Calculated properties

Crystal	Space group	Case	Method	Result
Sr2Pd	I4/mmm	-	SevenNet-l3i5 (machine-learned potential)	lowest ω_opt(Γ) (< 0 if imaginary) 46.28 cm-1
SnHfO4	Pmn21	-	r2SCAN meta-GGA	lowest ω_opt(Γ) (< 0 if imaginary) 88.07 cm-1; average lattice thermal conductivity at 300 K 22.55 W/m·K
NaLi2SbBr6	R-3	using the NaLi2AsBr6 cell parameters	r2SCAN+D3(BJ)-ATM	lowest ω_opt(Γ) (< 0 if imaginary) 57.01 cm-1; ⟨ε∞⟩ 3.927; zero-frequency electronic refractive index (directional average) 1.982; birefringence (ne − no) -0.172
Hg3Zn2S4Te	R3m	-	r2SCAN meta-GGA	lowest ω_opt(Γ) (< 0 if imaginary) 18.62 cm-1
RbVCl6	C2/m	-	r2SCAN meta-GGA	lowest ω_opt(Γ) (< 0 if imaginary) 40.22 cm-1
MgHgBeS3	Imm2	-4.5% (001) biaxial strain	HSEsol+SOC	lowest ω_opt(Γ) (< 0 if imaginary) 32.83 cm-1
alpha-Pt2Si	-	-	HSE06 hybrid DFT	lowest ω_opt(Γ) (< 0 if imaginary) 140.8 cm-1
α-O	-	-	rVV10	lowest ω_opt(Γ) (< 0 if imaginary) 21.10 cm-1